Simulation summary

DFT-r2SCAN gives Si on Al's site next to Y on Al's site in wurtzite AlN (P63mc) (charge +1) (remark: such values missed their lab check) an initial-state N 1s BE shift vs. pristine bulk (one atom, 3.3 Å from defect center) of 0.91 eV and an initial-state N 1s BE shift vs. pristine bulk (one atom, 3.6 Å from defect center) of -0.14 eV. transition-state theory with Eckart tunneling on r2SCAN-D4//ωB97X-D3(BJ) gives the ligand redistribution VCl$_{4}$(g) + Al(C$_{2}$H$_{5}$)$_{3}$(g) → V(C$_{2}$H$_{5}$)Cl$_{3}$(g) + Al(C$_{2}$H$_{5}$)$_{2}$Cl(g) (remark: not checked against measurements; part of the path wasn't followed, so the barrier may be higher; overstated, as the saddle lies below the reactants) a log10 of the bimolecular rate constant in cm³/(molecule·s) at 100 °C (high-pressure limit) of -12.5, a log10 of the bimolecular rate constant in cm³/(molecule·s) at 200 °C (high-pressure limit) of -13.1, a log10 of the bimolecular rate constant in cm³/(molecule·s) at 300 °C (high-pressure limit) of -13.4 and a log10 of the bimolecular rate constant in cm³/(molecule·s) at 400 °C (high-pressure limit) of -13.7. r2SCAN + transition-state theory with a kT/h prefactor gives an O vacancy near the interface of SiO2 on the polar faces of 4H-SiC (3.5 Å into the amorphous SiO2 from interface 1, the Si face, (0001), of 4H-SiC against SiO2, total charge 0, reaction: Si-Si + NH3 → Si-NH2 + H-Si) (remark: one path at one site in one model; the bonds that change differ from those named; more than one step, with one saddle converged; not checked against measurements) a log10 of the ZPE-corrected forward rate constant in s⁻¹ at 125 °C of -34.7, a log10 of the ZPE-corrected forward rate constant in s⁻¹ at 400 °C of -15.0, a log10 of the ZPE-corrected reverse rate constant in s⁻¹ at 125 °C of -41.3 and a log10 of the ZPE-corrected reverse rate constant in s⁻¹ at 400 °C of -18.9. r2SCAN molecular dynamics gives the recoil ejection of N from the surface of N-modified Mo(110) (1.2 N nm⁻² added to the bare surface) (kick along the outward normal to the N atom, which has 4 N-Mo bonds to the surface and is outermost, 0.84 nm² cell at 0 K) (remark: this method missed its lab check on differences between elements' cohesive energies) a threshold recoil energy E$_{th}$ of 6.77 eV and a threshold recoil energy / frozen-atom removal energy of 1.03. r2SCAN-D4//ωB97X-D3(BJ) predicts that gaseous ScCl2(NiPr2) (name: dichloro(diisopropylamido)scandium) (remark: not checked against measurements) has a first vertical ionization energy of 7.95 eV, a first adiabatic ionization energy of 7.53 eV, an EA_vert of 0.28 eV, an adiabatic electron affinity (AEA) of 0.98 eV and an anion VDE of 1.32 eV. HSE06 ΔSCF on r2SCAN+rVV10 geometries gives a surface Hf atom (bonded to 3 O and 4 F, and to O of the adsorbate; 2.2 Å below the adsorbate-free surface's top heavy atom) beside intact adsorbed O3 on surface-fluorinated (-111)-oriented monoclinic HfO$_{2}$ (fluorine areal density 18.3 nm⁻²) (coverage 0.76 per nm²) (remark: its lab check passed, but had no case like this; the surface is metastable, as it has a lower form; its calibration, in a metal, may not carry over; less sure for a transition metal in a compound) a Hf 4f7/2 core-level binding energy (CLBE, from the surface's pre-adsorption vacuum level, aligned to one measured peak) of 25.03 eV. r2SCAN ΔSCF on r2SCAN+rVV10 geometries predicts that an O atom (in C3H7AlO; bonded to C and Al) of the adsorbed product of the step O-H* + O-AlMe(OiPr)* → (O)2Al(OiPr)* + CH4 (earlier: AlMe2(OiPr) monomer binds at O-H and loses Me as CH4) on hydroxylated hexagonal La2O3(0001), with 10.0 OH per nm² (coverage 0.83 per nm²) (remark: its lab check passed, but had no case like this; one of several forms of this termination; the surface is metastable, as it has a lower form; the substrate's O line converged slowly; the product may have lower forms) has an O 1s core-level shift excluding final-state screening, relative to the same line of the substrate of 1.23 eV. LC-ωPBE-D3(BJ)/SMD//B3LYP-D4 gives the aqueous cleavage of the Si-H bond of Si(SiH3)3-H (a cluster model of silicon) by HF2⁻ (4 further explicit waters, etchant at 1 mol/L, associative path) (remark: this method missed its lab check) a complexation free energy at 25 °C (reactant complex minus separated reactants) of 32.6 kJ mol⁻¹, a Gibbs free energy of the first transition state (Si-F bond formation and 2 H transfers) relative to the separated reactants at 25 °C of 75.0 kJ mol⁻¹, a free energy of the adduct intermediate relative to the isolated reactants at 25 °C of 72.3 kJ mol⁻¹, a G(TS2) − G(separated reactants) for the Si–H bond-breaking and H-transfer step at 25 °C of 88.4 kJ mol⁻¹ and a ΔG of the product complex vs. separated reactants (25 °C) of -19.2 kJ mol⁻¹. DFT-HSE06 gives Ga substituting for Al neighboring an interstitial H atom in α-alumina (R-3c, no. 167) (net spin 0 μB at charge +1 and 1 μB at charge 0, in a metastable form at charge +1) (remark: one charge is never the lowest (negative U); such energies were too low in their lab check) a Franck-Condon photoionization energy for electron release from charge 0 of 6.47 eV and a vertical emission energy for recombination of a valence band hole with the defect in charge state 0 of 1.64 eV. r2SCAN+rVV10 gives the band of the Si-O stretch of OH bonded to Si (mixed with the bend of OH bonded to Si; the lower in wavenumber of 2 such; one mode per cell) at the reacting site after the step O-HfCl3* + H2O → O-HfCl2(OH)* + HCl (earlier: HfCl4 binds at O-H and loses Cl as HCl) on Q³ α-cristobalite SiO$_{2}$(101) surface (4.9 SiOH nm⁻²) (1.6 nm² cell) (remark: such values missed their lab check in r2SCAN+rVV10; the product may have lower forms) a band position (harmonic approximation) of 926 cm^-1. r2SCAN+rVV10 predicts that initially bare tetragonal SrTiO3(001), SrO-ended, after replacing 7.4 O per nm² by 2 Cl each (1.21 nm² cell) (remark: a rebuilt layer, which a real surface needn't reach) has a mean net atomic charge (Bader) before modification, surface Sr that gains 5 added Cl neighbours of 1.61 e, a Q$_{Bader}$ (mean, after modification) of surface Sr bonded to 5 added Cl of 1.60 e, a starting mean length of the surviving Sr–O back bonds at surface Sr to which 5 added Cl will be bonded of 2.623 Å and a mean Sr–O back-bond length after modification, intact back bonds of surface Sr bonded to 5 added Cl of 2.652 Å. DFT-r2SCAN gives an O atom (bonded to 3 Ga; 3.95 Å from the defect) at interstitial H (charge +1; as a hydroxyl; nearest metals Ga at 2.4 Å, Zn at 2.5 Å, Ga at 3.0 Å, Ga at 3.1 Å and Ga at 3.2 Å) in amorphous Ga-Zn-O with Ga:Zn = 5:1 (remark: not checked against measurements; a learned potential made the glass; without the cell's charged background, about 0.2 eV higher per unit of positive charge; with the core hole its sign may differ) a ΔE$_{B}$(O 1s, initial state) with respect to the pristine-film O average of -0.01 eV and an O 1s binding energy shift in the initial-state approximation, relative to the same atom without the defect of 0.29 eV. CCSD(T)//ωB97X-D3(BJ) gives the gas-phase electron-impact dissociative ionization e + MoO$_{2}$Cl$_{2}$(OH$_{2}$) → MoO$_{2}$Cl(OH$_{2}$)⁺ + Cl + 2e (remark: not checked against measurements; some of this molecule's thresholds have a large triples correction) a thermochemical reaction threshold ΔE(0 K) of 11.30 eV. r2SCAN+rVV10 predicts that the band of the antisymmetric C-H stretch of CH3 bonded to two Zn (the lower in wavenumber of 2 such; one mode per cell) at the reacting site after the step AlMe2* → AlMe* + Me* (earlier: AlMe3 monomer dissociates at its bond to Me) on bare amorphous-InGaZnO$_{4}$ surface (1.2 nm² cell) (remark: one small patch, and a learned potential made the glass; the product may have lower forms) has a mean length of the bonds involved in the stretch of 1.100 Å and a Cartesian spring constant between the bonded atoms along the internuclear axis of 29.1 eV/Å². r2SCAN+rVV10 on rescaled rev-vdW-DF2 geometries gives substitutional Ir at the Ta site 0.8 Å below the Si-terminated TaSi$_{2}$(10-12) surface (remark: the same calculation in rev-vdW-DF2 missed its lab check on pure metals) a ΔE$_{sub}$ (Ir from Ir(s), Ta to Ta(s)) of -0.18 eV and a segregation energy relative to the equivalent site 4.2 Å below the surface (negative if this site is favored) of -1.36 eV. LAK + Landauer transport predicts that F at the Σ11 (113)[1-10] symmetric tilt grain boundary in fcc Al (substituting for Al, 7.56 solute atoms per nm²) (remark: the same calculation in r2SCAN missed its lab check on pure metals' clean boundaries; the solute changed the boundary's structure; may not be converged) has an added area-specific resistance vs. the undoped boundary of 0.596 fΩ m², a RA of 0.957 fΩ m², a mean reflection coefficient for electrons of 57.4 % and a Landauer conductance per unit area of 0.6000 ×10¹⁵ S/m².